hexagonal BaAu₅ (space group #191) | r2SCAN | lattice constant a 5.827 Å | calculated density 13.95 g cm⁻³ | average nearest-neighbor distance 2.916 Å | minimum first-shell coordination distance d_min of Au 2.827 Å | longest Au–neighbour distance in the first coordination sphere 2.913 Å; vs experiment: a = 5.69, c = 4.54 Å (CaZn5 type)